Computed values

* C2 adsorbed on Ru(0001) precovered with 13.8 O per nm², 1.02 nm² cell: optB88-vdW//rev-vdW-DF2 (remark: the same calculation in rev-vdW-DF2 missed its lab check on clean surfaces) formation energy (against CH4(g) and H2(g)) 6.77 eV, change in adsorption energy from the clean surface (positive if weaker) 3.73 eV
* interstitial molecular O2 in amorphous InGaZnO4 quenched at 270 K/ps, void-adjacent site, q = 0 geometry: triplet O2, no metal bond on one O, d(O–In) = 2.59 Å for the other, E_F = E_CBM, referenced to gas-phase O2: HISS (remark: a learned potential made the glass; not checked against measurements, and a related check on crystals missed; without dispersion; one site in one model) formation energy (charge 0) 0.72 eV, formation energy (charge -1) -0.80 eV, formation energy (charge -2) -1.26 eV
* MoCp2 adsorbed on Mo(321): r2SCAN+rVV10//rev-vdW-DF2 (remark: the same calculation in rev-vdW-DF2 missed its lab check) formation energy (against Mo(s), CH4(g) and H2(g)) 8.27 eV